crystal & symmetry & system & theory & result \\
\hline
YRu$_{2}$Ga$_{2}$B & P4/mmm, #123 & Au-on-Ru substitution, 1 in 8 & r2SCAN meta-GGA & unit cell dimension a 4.152 angstrom; lattice constant c 5.502 angstrom; mean dopant–neighbour distance over the 2 closest atoms 2.147 angstrom; volume change per atom 1.395 % \\
half-Heusler ZrPdGe & F$\bar{4}$3m, #216 & Cu-on-Pd substitution, 1 in 16 & r2SCAN meta-GGA & unit cell dimension a 6.123 angstrom; mean dopant–neighbour distance over the 8 closest atoms 2.612 angstrom; volume change per atom -0.478 % \\